| formula | system | functional | remark | change in Griffith work of interfacial separation per solute atom (Rice-Wang, negative if embrittling), solute on the titanium fracture surface [eV] | solute-induced change in work of separation, with the solute on the Ti side after fracture [J m⁻²] |
|---|---|---|---|---|---|
| Sn impurity at the Ru(0001)/Ti(0001) CSL interface | one solute per 1.01 nm² of interface, lattice-matched at 16:13 surface cells with a 13.9° twist, mismatch strain of 2.2% and 2.2% taken up by Ti | r2SCAN | this method missed its lab check; an idealized interface, with no sites tried inside the Ti; the conductor would break within itself first | -1.01 | -0.16 |